Computed values

compound; symmetry; case; theory; result
Pb2Sn2Se3Te; #47; Ga_{Sn} defect, substituted fraction x = 1/8; r²SCAN; theoretical energy of the lowest unoccupied state relative to the highest occupied state 0.000 eV
Fe4Pt5Ni; #123; -; PET-OMat-S (machine-learned potential); B_0 254 GPa